Simulation summary

Compound & Symmetry & System & Method & Remark & Result & experimental value \\
\hline
monoclinic B$_{2}$CoRu & P2$_{1}$/m & in the unit cell of FeCoB$_{2}$ & PBEsol & - & avg. NN distance r$_{NN}$ 1.943 Å; average Ru-site bond length (7 nearest neighbors) 2.115 Å & - \\
orthorhombic CCdGeS & Pmm2 & - & rev-vdW-DF2 & - & formation energy per atom 0.26 eV/atom & - \\
monoclinic Ag$_{4}$O$_{6}$OsV & C2 & - & r2SCAN & - & max. atomic spin moment m$_{s}$ 1.830 μ_B & - \\
tetragonal Al$_{3}$PSb$_{2}$ & I$\bar{4}$m2 & - & r2SCAN & - & frequency of the lowest Γ-point optical mode (negative values denote imaginary frequencies) 66.54 1/cm & - \\
cubic Mo$_{2}$NbRu & Fm$\bar{3}$m & - & PBEsol & without LO-TO splitting & highest phonon wavenumber at q = 0 (without LO–TO splitting) 211 1/cm & - \\
monoclinic Cd$_{4}$Mg$_{3}$SeTe$_{6}$ & Cm & ε$_{biax}$ = -2% in the (001) plane & PET-OMat-S (machine-learned potential) & - & total energy per atom referenced to zero strain 4.150 meV per atom; average in-plane stress (tensile positive) -0.972 GPa & - \\
cubic BCoFe$_{2}$Nb$_{3}$ & Fd$\bar{3}$m & - & PBE & - & volume 13.7 Å^3/atom & - \\
trigonal ordered Ge$_{0.25}$Si$_{0.75}$O$_{2}$ & P3 & pressure: 1.5 GPa & r²SCAN+D3(BJ) & - & directional harmonic mean hole mass ⟨1/m$_{h}$*⟩⁻¹ 1.929 mₑ & - \\
trigonal ordered In$_{0.5}$Al$_{0.5}$N & P3m1 & (0001) in-plane biaxial strain of +1.5%, no out-of-plane cell relaxation & r²SCAN+D3(BJ) & without LO-TO splitting & highest phonon wavenumber at q = 0 (without LO–TO splitting) 708 1/cm & - \\
SnGeSi10 & Cm & +2.4% biaxial strain in the (001) plane & PBEsol & - & distance from Si to its farthest first-shell neighbor 2.573 Å; strain perpendicular to the (001) plane -1.096 % & - \\
trigonal ordered CdSe$_{0.75}$Te$_{0.25}$ & P3m1 & uniaxial strain ε = -3% along [0001] & PBEsol & - & volume 29.3 Å^3/atom & - \\
trigonal Se$_{3}$Sn$_{3}$Te$_{5}$W & P3m1 & - & PBE & doubtful: it includes the strain energy of another functional's geometry & formation energy per atom 0.01 eV/atom & - \\
HfS$_{3}$ & - & free-standing 2D crystal & PBEsol & - & m$_{e}$* 0.40 mₑ & - \\
A15 Mo$_{3}$Si & Pm$\bar{3}$n & - & TPSS & doubtful: it includes the strain energy of another functional's geometry & formation energy per atom -0.34 eV/atom & formation enthalpy = -27.82 kcal/mol (298 K) \\
monoclinic AlN$_{3}$ScY & C2/m & pressure: 6 GPa & SCAN & - & directional harmonic mean hole mass ⟨1/m$_{h}$*⟩⁻¹ 0.420 mₑ & - \\
orthorhombic Co$_{12}$NbTi$_{3}$ & Cmmm & pressure: 5 GPa & PBEsol & - & distance from Co to its farthest first-shell neighbor 2.508 Å; volumetric change -1.925 % & - \\